{"compound": "(2×1) Si₀.₅Ge₀.₅(100) with one hydrogen atom chemisorbed on each atom of the surface dimers", "system": "etch step (*Si)2SiF2 + HF(g) + H2O(g) → (*Si)SiF3 + *SiH + H2O(g) (HF breaking the Si-Si back bond, with H2O as the proton's relay; once the site has reacted with 1 HF), reactant geometry at Si: r(Si–F) = 1.60, 1.61 Å and r(Si–Si) = 2.34, 2.35 Å, scissile bond 2.35 Å, A_cell = 1.22 nm²", "method": "transition-state theory on r2SCAN+rVV10", "remark": "this method missed its lab check on barriers; one random arrangement of the alloy", "base-10 logarithm of the first-order rate constant in s⁻¹ for reaction of the adsorbed reactant at 25 °C": -8.6, "base-10 logarithm of the first-order rate constant in s⁻¹ for reaction of the adsorbed reactant at 250 °C": -0.3, "base-10 logarithm of the first-order rate constant in s⁻¹ for reaction of the adsorbed reactant at 600 °C": 4.1}
{"compound": "Si(100)-(2×1), OH + H on every dimer, non-alternating (all OH on the same side of the dimer row)", "system": "reaction O-H* + O-MoO2Cl* → (O)2MoO2* + HCl (later ligand exchange; following O-H* + MoO2Cl2 → O-MoO2Cl* + HCl; the grafted Mo is bonded to one O of the surface), surface cell area 1.18 nm²", "method": "transition-state theory on RPBE//r2SCAN+rVV10", "remark": "r2SCAN+rVV10 missed its lab check on barriers", "log10(k/s⁻¹) at 100 °C": -1.9, "log10(k/s⁻¹) at 200 °C": 1.0, "log10(k/s⁻¹) at 300 °C": 2.9, "log10(k/s⁻¹) at 400 °C": 4.2}
{"compound": "a-InGaZnO₄ with 6.9 OH/nm²", "system": "reaction O-H* + Ta(NtBu)(NEt2)3 → O-Ta(NtBu)(NEt2)2* + HNEt2 (first ligand exchange), surface cell area 1.16 nm²", "method": "transition-state theory on HSE06-D3(BJ)//r2SCAN+rVV10", "remark": "r2SCAN+rVV10 missed its lab check on barriers; crowded by its periodic images; one patch of a glass that a learned potential made", "log₁₀ of the first-order rate constant for reaction from the adsorbed state, in s⁻¹, at 100 °C": 8.5, "log₁₀ of the first-order rate constant for reaction from the adsorbed state, in s⁻¹, at 200 °C": 9.2, "log₁₀ of the first-order rate constant for reaction from the adsorbed state, in s⁻¹, at 300 °C": 9.6, "log₁₀ of the first-order rate constant for reaction from the adsorbed state, in s⁻¹, at 400 °C": 9.9}
{"compound": "otherwise clean Ge(001)-2×1", "system": "reaction PH2* → PH* + H* (decomposition of an adsorbed fragment; the group's H moves to a surface Ge atom that is three or more bonds from its site, and its P atom bonds to a surface Sn atom that is bonded to its site) at the two atoms of one dimer (Ge-PH2 and Sn-H), 2.56 nm² cell", "method": "transition-state theory on HSE06-D3(BJ)//r2SCAN+rVV10", "remark": "r2SCAN+rVV10 missed its lab check on barriers", "log10(k/s⁻¹) at 300 °C": -9.3, "log10(k/s⁻¹) at 400 °C": -6.0, "log10(k/s⁻¹) at 500 °C": -3.6}
{"compound": "otherwise H-covered InN(0001)", "system": "reaction NH2* + H* → NH* + H2(g) (elimination from an adsorbed fragment; the group's H leaves with the other site's H) at two neighbouring top atoms (In-NH2 and In-H), H on three top atoms in four, 1.30 nm² cell", "method": "transition-state theory on RPBE//r2SCAN+rVV10", "remark": "not checked against measurements; the surface rearranged as it relaxed", "log10(k/s⁻¹) at 400 °C": 1.3, "log10(k/s⁻¹) at 550 °C": 3.5, "log10(k/s⁻¹) at 700 °C": 5.0}
{"compound": "4H-SiC(112̄0) that is otherwise covered with H", "system": "reaction SiH3* → SiH2* + H* (decomposition of an adsorbed fragment; the group's H moves to a surface C atom that is bonded to its site) at two bonded surface atoms (Si-SiH3 and bare C), surface cell area 1.07 nm²", "method": "transition-state theory on RPBE//r2SCAN+rVV10", "remark": "r2SCAN+rVV10 missed its lab check on barriers", "log10(k/s⁻¹) at 1100 °C": 9.0, "log10(k/s⁻¹) at 1350 °C": 9.6, "log10(k/s⁻¹) at 1600 °C": 10.1}
{"compound": "otherwise clean Si₀.₇₅Ge₀.₂₅(001)-(2×1) coherently strained to Si (−1.0% strain)", "system": "reaction H* + H* → H2(g) (recombinative desorption) at neighbouring atoms of two dimers in one row (Si-H and Ge-H), surface cell area 2.36 nm²", "method": "transition-state theory on r2SCAN+rVV10", "remark": "this method missed its lab check on barriers; one random arrangement of the alloy", "log10(k/s⁻¹) at 400 °C": 1.5, "log10(k/s⁻¹) at 600 °C": 4.2, "log10(k/s⁻¹) at 800 °C": 5.9, "log10(k/s⁻¹) at 1000 °C": 7.1}
{"compound": "2×1-reconstructed clean Si(001) surface at +1.5% biaxial in-plane strain", "system": "reaction P (second layer) + Si (top layer) → P (top layer) + Si (second layer) (direct exchange between the top two layers; the two bonded atoms swap places directly, with no adatom or vacancy to help), surface cell area 2.44 nm²", "method": "transition-state theory on r2SCAN+rVV10", "remark": "not checked against measurements; a bare dimer is flat rather than buckled in some state; a higher saddle may lie on the way; its electronic state is in doubt; on this stretched face a flat dimer may be lower", "log10(k/s⁻¹) at 400 °C": 2.3, "log10(k/s⁻¹) at 600 °C": 4.9, "log10(k/s⁻¹) at 800 °C": 6.4, "log10(k/s⁻¹) at 1000 °C": 7.5}
{"compound": "uncovered Mo(110) surface", "system": "reaction Co(C5H5)(CO)* → Co(C5H5)* + CO* (further dissociation; following CoCp(CO)2 → Co(C5H5)(CO)* + CO*; the grafted Co is bonded to three Mo of the surface), surface cell area 1.12 nm²", "method": "transition-state theory on RPBE//r2SCAN+rVV10", "remark": "not checked against measurements; its electronic state is in doubt", "log10(k/s⁻¹) at 100 °C": 10.8, "log10(k/s⁻¹) at 200 °C": 11.3, "log10(k/s⁻¹) at 300 °C": 11.6, "log10(k/s⁻¹) at 400 °C": 11.9}
{"compound": "W(110) with 8.0 O per nm² on its terrace", "system": "etch step *WO + *O → WO2(g) (the W is an adatom, and takes O from the terrace), 1.13 nm² cell", "method": "transition-state theory on rev-vdW-DF2//r2SCAN+rVV10", "remark": "not checked against measurements; the products lie above the transition state", "log10(k/s⁻¹) for barrier crossing at 25 °C": 7.0, "log10(k/s⁻¹) for barrier crossing at 250 °C": 9.3, "log10(k/s⁻¹) for barrier crossing at 600 °C": 10.5}
{"compound": "hydroxylated α-Al₂O₃(0001) with 15.3 bridging OH/nm²", "system": "reaction O-H* + O-HfCl3* → (O)2HfCl2* + HCl (later ligand exchange; following O-H* + HfCl4 → O-HfCl3* + HCl; the grafted Hf is bonded to one O and two OH of the surface), surface cell area 1.37 nm²", "method": "transition-state theory on ωB97M-V//r2SCAN+rVV10", "remark": "r2SCAN+rVV10 missed its lab check on barriers; a lower path may exist; the products lie above the transition state", "log10(k/s⁻¹) at 100 °C": -11.2, "log10(k/s⁻¹) at 200 °C": -6.1, "log10(k/s⁻¹) at 300 °C": -2.8, "log10(k/s⁻¹) at 400 °C": -0.5}
{"compound": "hydroxylated m-HfO₂(1̄11) (2.3 terminal OH nm⁻², 2.3 bridging OH nm⁻²)", "system": "reaction Ru(chd)(CO)3 → Ru(chd)(CO)2* + CO (neutral ligand's displacement; chd = 1,3-cyclohexadiene), surface cell area 1.31 nm²", "method": "transition-state theory on HSE06-D3(BJ)//r2SCAN+rVV10", "remark": "not checked against measurements", "log₁₀ of the first-order rate constant for reaction from the adsorbed state, in s⁻¹, at 100 °C": -4.5, "log₁₀ of the first-order rate constant for reaction from the adsorbed state, in s⁻¹, at 200 °C": -0.6, "log₁₀ of the first-order rate constant for reaction from the adsorbed state, in s⁻¹, at 300 °C": 1.9, "log₁₀ of the first-order rate constant for reaction from the adsorbed state, in s⁻¹, at 400 °C": 3.7}
{"compound": "clean InP(110)", "system": "reaction Si (adatom) + In (top layer) → Si (top layer) + In (adatom) (an adatom's exchange into the top layer), 1.47 nm² cell", "method": "transition-state theory on HSE06-D3(BJ)//r2SCAN+rVV10", "remark": "not checked against measurements", "log10(k/s⁻¹) at 400 °C": 8.7, "log10(k/s⁻¹) at 550 °C": 9.4, "log10(k/s⁻¹) at 700 °C": 9.9}
{"compound": "Cu(111) with 1.1×10¹⁴ cm⁻² Br adsorbed on the terrace", "system": "etch step *CuBr + *Br → CuBr2(g) (the Cu is an adatom, and takes Br from the terrace), surface unit cell of 0.88 nm²", "method": "transition-state theory on RPBE//r2SCAN+rVV10", "remark": "not checked against measurements; a higher saddle may lie on the way; the products lie above the transition state", "log10(k/s⁻¹) for barrier crossing at 25 °C": 11.1, "log10(k/s⁻¹) for barrier crossing at 250 °C": 11.7, "log10(k/s⁻¹) for barrier crossing at 600 °C": 12.0}
{"compound": "AlN(10-10), with one NH2 on each top Al and one H on each top N", "system": "reaction N-H* + Hf(NEtMe)4 → N-Hf(NEtMe)3* + HNEtMe (first ligand exchange), 0.93 nm² cell", "method": "transition-state theory on rev-vdW-DF2//r2SCAN+rVV10", "remark": "r2SCAN+rVV10 missed its lab check on barriers; crowded by its periodic images", "log₁₀ of the first-order rate constant for reaction from the adsorbed state, in s⁻¹, at 100 °C": 3.5, "log₁₀ of the first-order rate constant for reaction from the adsorbed state, in s⁻¹, at 200 °C": 5.4, "log₁₀ of the first-order rate constant for reaction from the adsorbed state, in s⁻¹, at 300 °C": 6.7, "log₁₀ of the first-order rate constant for reaction from the adsorbed state, in s⁻¹, at 400 °C": 7.6}
{"compound": "β-Si₃N₄ (0001) surface with NH₂ and NH densities of 6.0 and 6.0 nm⁻², respectively", "system": "reaction N-BCl2* + NH3 + NH3 → N-BCl(NH2)* + NH3·HCl (co-reactant's ligand exchange; following N-H* + BCl3 → N-BCl2* + HCl; the grafted B is bonded to one NH of the surface), surface cell area 1.50 nm²", "method": "transition-state theory on rev-vdW-DF2//r2SCAN+rVV10", "remark": "r2SCAN+rVV10 missed its lab check on barriers; the products lie above the transition state", "log₁₀ of the first-order rate constant for reaction from the adsorbed state, in s⁻¹, at 100 °C": 8.7, "log₁₀ of the first-order rate constant for reaction from the adsorbed state, in s⁻¹, at 200 °C": 9.6, "log₁₀ of the first-order rate constant for reaction from the adsorbed state, in s⁻¹, at 300 °C": 10.1, "log₁₀ of the first-order rate constant for reaction from the adsorbed state, in s⁻¹, at 400 °C": 10.5}
{"compound": "α-cristobalite SiO₂(101) terminated by 4.9 non-geminal single silanol groups per nm²", "system": "reaction O-Hf(MeCp)2(OMe)* → O-HfH(MeCp)2* + H2C=O (β-hydride elimination; following O-H* + Hf(MeCp)2Me(OMe) → O-Hf(MeCp)2(OMe)* + CH4; the grafted Hf is bonded to one O of the surface), surface cell area 1.63 nm²", "method": "transition-state theory on RPBE//r2SCAN+rVV10", "remark": "not checked against measurements; a lower path may exist", "log10(k/s⁻¹) at 100 °C": -18.2, "log10(k/s⁻¹) at 200 °C": -11.6, "log10(k/s⁻¹) at 300 °C": -7.3, "log10(k/s⁻¹) at 400 °C": -4.3}
{"compound": "α-AlF₃(011̄2) carrying one AlF₃ adspecies", "system": "ligand transfer F* + GaCl3 → Cl* + GaFCl2, which hands Cl to the added Al atom (originally bonded to 5 F), surface unit cell of 1.92 nm²", "method": "transition-state theory on ωB97M-V//r2SCAN+rVV10", "remark": "r2SCAN+rVV10 missed its lab check on barriers; a higher saddle may lie on the way; a lower path may exist; the barrier may be largely the molecule's release from another site; the products lie above the transition state", "log10 of the first-order rate constant in s⁻¹ for reaction of the adsorbed reactant at 150 °C": -10.5, "log10 of the first-order rate constant in s⁻¹ for reaction of the adsorbed reactant at 250 °C": -5.9, "log10 of the first-order rate constant in s⁻¹ for reaction of the adsorbed reactant at 350 °C": -2.7}
{"compound": "clean InN(10-10)", "system": "reaction Zn (adatom) + In (top layer) → Zn (top layer) + In (adatom) (an adatom's exchange into the top layer), 1.61 nm² cell", "method": "transition-state theory on HSE06-D3(BJ)//r2SCAN+rVV10", "remark": "not checked against measurements", "log10(k/s⁻¹) at 400 °C": 5.6, "log10(k/s⁻¹) at 550 °C": 6.9, "log10(k/s⁻¹) at 700 °C": 7.8}
{"compound": "bare Rh(111)", "system": "reaction WCl5 → WCl4* + Cl* (dissociative adsorption), 0.99 nm² cell", "method": "transition-state theory on RPBE//r2SCAN+rVV10", "remark": "r2SCAN+rVV10 missed its lab check on barriers; its electronic state is in doubt; r2SCAN+rVV10's magnetism here may be an artefact", "log₁₀ of the first-order rate constant for reaction from the adsorbed state, in s⁻¹, at 100 °C": 11.9, "log₁₀ of the first-order rate constant for reaction from the adsorbed state, in s⁻¹, at 200 °C": 12.1, "log₁₀ of the first-order rate constant for reaction from the adsorbed state, in s⁻¹, at 300 °C": 12.2}
{"compound": "H-covered Ge(001)-2×1, strained by −1.5% in its plane", "system": "reaction H* + H* → H2(g) (recombinative desorption; both atoms leave one Ge atom) with both atoms from the first of two neighbouring top atoms that aren't dimerised (GeH-H and GeH-H), surface cell area 2.48 nm²", "method": "transition-state theory on rev-vdW-DF2//r2SCAN+rVV10", "remark": "r2SCAN+rVV10 missed its lab check on barriers", "log10(k/s⁻¹) at 300 °C": 1.2, "log10(k/s⁻¹) at 400 °C": 3.1, "log10(k/s⁻¹) at 500 °C": 4.4}
{"compound": "amorphous form of HfF₄", "system": "ligand transfer F* + Hacac → acac* + HF, which hands acac to a top Hf atom (originally bonded to 6 F), surface unit cell of 1.39 nm²", "method": "transition-state theory on HSE06-D3(BJ)//r2SCAN+rVV10", "remark": "r2SCAN+rVV10 missed its lab check on barriers; a higher saddle may lie on the way; one site of one small amorphous model; the products lie above the transition state", "log10 of the first-order rate constant in s⁻¹ for reaction of the adsorbed reactant at 150 °C": 3.7, "log10 of the first-order rate constant in s⁻¹ for reaction of the adsorbed reactant at 250 °C": 5.3, "log10 of the first-order rate constant in s⁻¹ for reaction of the adsorbed reactant at 350 °C": 6.4}
{"compound": "hydroxylated monoclinic ZrO2(-111), with 4.5 bridging OH per nm²", "system": "reaction O-H* + O-Zr(NEtMe)3* → (O)2Zr(NEtMe)2* + HNEtMe (later ligand exchange; following O-H* + Zr(NEtMe)4 → O-Zr(NEtMe)3* + HNEtMe; the grafted Zr is bonded to two O of the surface), 1.33 nm² cell", "method": "transition-state theory on r2SCAN+rVV10", "remark": "this method missed its lab check on barriers; the products lie above the transition state", "log10(k/s⁻¹) at 100 °C": -0.8, "log10(k/s⁻¹) at 200 °C": 2.2, "log10(k/s⁻¹) at 300 °C": 4.1, "log10(k/s⁻¹) at 400 °C": 5.5}
{"compound": "clean Si(001)-(2×1) with a subsurface Sn atom under the reaction site", "system": "reaction AsH3(g) → AsH2* + H* (dissociative adsorption) at the two atoms of one dimer (bare Si and bare Si), surface cell area 2.36 nm²", "method": "transition-state theory on r2SCAN+rVV10", "remark": "this method missed its lab check on barriers; the adsorbed state is at another site", "log₁₀ of the first-order rate constant for reaction from the adsorbed state, in s⁻¹, at 400 °C": 8.3, "log₁₀ of the first-order rate constant for reaction from the adsorbed state, in s⁻¹, at 600 °C": 9.3, "log₁₀ of the first-order rate constant for reaction from the adsorbed state, in s⁻¹, at 800 °C": 9.9, "log₁₀ of the first-order rate constant for reaction from the adsorbed state, in s⁻¹, at 1000 °C": 10.3}